DFT results

Formula  Functional  Remark  Activation barrier from the separately adsorbed reactants [eV]
Ru(OH)* + H* -> Ru* + H<sub>2</sub>O* on ruthenium(10-15)  RPBE//rev-vdW-DF2  the saddle is only one stage's, and another may be higher; DFT didn't follow the whole path  1.22